First-principles data

Al2CO5 in P-1; HSE06+D3; mean atomic volume: 11.1 A^3/atom
Bi3Se2S2 in C2/m; r²SCAN+rVV10; crystal density: 6.86 g/cc; decomposition energy (negative if stable): 133 meV per atom; atomization energy per atom: 3.01 eV/atom; density of states at the Fermi level: 0.38 per eV per atom